Computed values

## Hf2SbAs (P63/mmc), temperature: 1800
PET-MAD, by classical dynamics results
mean αL (300–1800 K) from uMLIP molecular dynamics: 11.1 ×10⁻⁶ K⁻¹